* BaMgS$_2$ (R$\bar{3}$m): MACE-MPA-0 (machine-learned potential) cell volume per atom 25.3 Å³/atom
* Ag$_6$Cr$_2$O$_8$BrCl (P4mm): revTPSS (remark: doubtful) directional harmonic mean hole mass ⟨1/m$_h$*⟩⁻¹ 1.001 m_0